When zinc-blende MgSe (F-43m) (+1.12% shear strain between [001] and [110]) is calculated with mBEEF, the harmonic mean of the directional hole effective masses is 0.630 m_e, the E_strain is 0.301 meV per atom and the shear component of the stress tensor is 0.327 GPa.